r²SCAN+U run on Rb2Mn(HPO4)(H2PO4)F2 (P21) finished: Curie temp. = 5.2 K, magnetic transition temperature from mean-field theory (MFT) = 12 K, Curie-Weiss temperature θCW = 12 K, magnon bandwidth = 3.2 meV
r²SCAN run on BaPb2Ti2O7 (R32) finished: V/N = 19.2 A^3/atom